compound	symmetry	method	ρ [g/cc]	energy relative to the most stable decomposition products [meV/atom]	atomization energy per atom [eV per atom]	electronic density of states at the Fermi level N(E_F) [per eV per atom]	lab value
half-Heusler MnNiSb	F-43m	r2SCAN meta-GGA	7.65	-120	3.86	0.29	density = 7530 kg/m³ (C1_b half-Heusler)